- trigonal SnPt₂S₆ in P-31m, trigonal, +2% biaxial strain parallel to (0001): rev-vdW-DF2 me* 0.77 mₑ
- tetragonal Sr₂HfTiO₆ in P4/mmm, tetragonal, 15 GPa: GGA-PBE me* 0.61 mₑ
- calcite-type CdCO₃, (10-10) biaxial strain, ε∥ = +1.5%, ε⊥ = 0: GGA-PBE me* 0.55 mₑ
- BaSnO2 in P4mm: LDA me* 0.33 mₑ
- monoclinic Y₂O₃ in P2₁/m, monoclinic, +1.5% biaxial strain parallel to (010): r²SCAN me* 0.99 mₑ
- rhombohedral CaB₂PtO₆ in R-3, rhombohedral, +1.5% biaxial strain parallel to (10-10): SCAN me* 2.34 mₑ
- CuBiSeCl2 in Cmcm: optB88-vdW me* 0.35 mₑ
- B12GeC2 in Cm, +1.2% uniaxial strain along [001]: rev-vdW-DF2 (remark: doubtful) me* 0.43 mₑ
- monoclinic TiGeN₂O in Cc, monoclinic, shear strain of +1.5% between the [001] and [100] directions: GLLB-SC me* 2.29 mₑ
- tetragonal SrAgSeH in P4/nmm, tetragonal: GGA-PBEsol me* 0.18 mₑ
- orthorhombic MgCd₃S₂Se₂ in Amm2, orthorhombic, (010) biaxial strain, ε∥ = +2.4%, ε⊥ = 0: revPBE+D3(BJ) me* 0.13 mₑ
- rhombohedral ordered Ge₀.₇Si₀.₃ in R3m, rhombohedral: GGA-PBE (remark: doubtful) me* 0.13 mₑ